Calculations on the reaction CH2CHCH* → CHCHCH* + H* on Si-terminated Mo5Si3(110) with harmonic transition-state theory on RPBE//rev-vdW-DF2 yield a log10 of the forward rate constant in s⁻¹ (200 °C) of 5.8, a log10 of the forward rate constant in s⁻¹ (300 °C) of 7.1, a log10 of the forward rate constant in s⁻¹ (400 °C) of 8.0 and a log10 of the backward rate constant in s⁻¹ (300 °C, per site at unit coverages) of 6.3. With RPBE, we obtain for H diffusion along the Σ3 (111)[1-10] symmetric tilt grain boundary in fcc Ir (remark: the same calculation in r2SCAN missed its lab check) an energy of the substitutional H above the most stable state of H there of 0.48 eV and an energy of the interstitial H above the most stable state of H there of 0.00 eV. With PBEsol on r²SCAN geometries, we obtain for K migration by the vacancy mechanism in Pd2Si [P-62m] (on Pd's site, paired with a vacancy of Pd) (remark: not checked against measurements; the host rearranges differently round the pair and the lone vacancy) a solute-vacancy binding energy (positive if they attract) of 0.58 eV. Calculations on migration of the Be_Zn–v_Zn pair in zincite (zinc oxide) (path: the lowest for long-range travel, charge -2) with HSE06 hybrid DFT (remark: a rival form or path lies close; not checked against measurements) yield a lowest principal value of the saddle's elastic dipole less the ground state's orientation average (positive if it expands the crystal) of 6.1 eV, a middle principal value of the saddle's elastic dipole less the ground state's orientation average (positive if it expands the crystal) of 7.3 eV and a highest principal value of the saddle's elastic dipole less the ground state's orientation average (positive if it expands the crystal) of 9.6 eV. With r²SCAN+rVV10, we obtain for the band of the wag of CH2 bonded to C and Ru (the higher in wavenumber of 2 such; one mode per cell) at the reacting site after the step O-H* + Ru(EtCp)(dmpd) → O-Ru(dmpd)* + EtCpH (dmpd = 2,4-dimethylpentadienyl) on α-cristobalite SiO₂(101) surface with 4.9 single silanol groups per nm² (lateral cell size 1.6 nm²) (remark: not checked against measurements; the product may have lower forms) an infrared intensity (per cell, field normal to the surface) of 0.1 km/mol. Calculations on the saddle-point configuration for an inward S hop at the Sc-terminated ScSi(010) surface (axes c < a < b, 1.7 S atoms/nm², between its most stable site up to 2.15 Å deep and that 2.15 to 4.3 Å deep) with rev-vdW-DF2 (remark: a whole plane shifted sideways, so it may depend on the slab's size; the saddle leads to a state with a displaced host atom) yield a vibrational frequency of S in the fixed host (lower of two modes across the path) of 332 cm⁻¹ and a vibrational frequency of S in the fixed host (higher of two modes across the path) of 337 cm⁻¹. With harmonic transition-state theory on r²SCAN+rVV10//rev-vdW-DF2, we obtain for the reaction RhCp(CO)2* → Rh(CO)2* + (Cp)* on Rh(100) (remark: the same calculation in rev-vdW-DF2 missed its lab check on barriers; an adsorbate's ring lies on the surface, and has nearly left its metal) a log10 of the forward rate constant in s⁻¹ (200 °C) of 9.7, a log10 of the forward rate constant in s⁻¹ (300 °C) of 10.3 and a log10 of the forward rate constant in s⁻¹ (400 °C) of 10.8. Calculations on Mg-Si co-doped wurtzite GaN with 8.33% Mg and 8.33% Si on the cation sites ((0001) film, 0% biaxial strain, one Ga₄₀Mg₄Si₄N₄₈ SQS, lowest-barrier unconstrained switching path found, 48 f.u.) with HSE06 on r²SCAN+rVV10 geometries yield a theoretical band gap (at the transition state) of 3.13 eV.